crystal  space group  method  remark  directional harmonic mean hole mass ⟨1/mh*⟩⁻¹ [m₀]
Si2H2Cl4  P21/c  LAK  doubtful  6.053